a free-standing (112) film of 8 cation layers cut from tetragonal (P42/nmc) HfO2, indexed on a 3.6 × 3.6 × 5.2 Å cell, with 3 HF taken up on each face per 36 Å² cell; PBEsol on r²SCAN+rVV10 geometries (remark: not checked against measurements); E_rel of the parent crystal (reference: bulk monoclinic P21/c) 134.8 meV per cation
free-standing (011) slab of polar orthorhombic (Pca21) ZrO₂ with 8 cation layers, c as polar axis, both surfaces NH-substituted (1 NH for 1 O per 38 Å² on each), P+ and P− faces as cut; r²SCAN on r²SCAN+rVV10 geometries (remark: not checked against measurements); E_rel of the parent crystal (reference: bulk monoclinic P21/c) 50.0 meV per cation
slab model of the tetragonal Hf₀.₅Zr₀.₅O₂ (101) surface (P42/nmc, free-standing, 3 cation layers), indices in the a, b, c = 3.6, 3.6, 5.2 Å setting, Hf/Zr alternating plane by plane, adsorbate-free; HSE06 on r²SCAN+rVV10 geometries (remark: not checked against measurements); E_rel of the parent crystal (reference: bulk monoclinic P21/c) 124.8 meV per cation